gas-phase dissociative ionization e⁻ + GeMe2(OMe)2 → GeMe(OMe)2 + CH3⁺ + 2 e⁻; r2SCAN-D4//ωB97X-D3(BJ) (remark: not checked against measurements); thermochemical threshold at 0 K: 13.29 eV